Calculated properties

DFT-r2SCAN gives AuCsF4 [Immm, #71] an elastic constant (C11) of 28.0 GPa, an elastic constant (C12) of 7.7 GPa, an elastic constant (C13) of 14.0 GPa, an elastic constant (C22) of 40.0 GPa, an elastic constant (C23) of 24.6 GPa and an elastic constant (C33) of 58.0 GPa. DFT-r2SCAN gives Cu2F3 [Imm2, #44] an elastic constant (C11) of 104 GPa, an elastic constant (C12) of 21.2 GPa, an elastic constant (C13) of 16.0 GPa, an elastic constant (C22) of 45.1 GPa, an elastic constant (C23) of 35.1 GPa and an elastic constant (C33) of 57.8 GPa. DFT-r2SCAN predicts that Ag2Ba2Ca3 [C2/m, #12] has an elastic constant (C46) of 1.4 GPa. DFT-r2SCAN predicts that Ba2(O2)F6 [P-1] has an elastic constant (C11) of 66.0 GPa, an elastic constant (C12) of 27.8 GPa, an elastic constant (C13) of 31.1 GPa, an elastic constant (C22) of 49.3 GPa, an elastic constant (C23) of 44.9 GPa and an elastic constant (C33) of 78.4 GPa.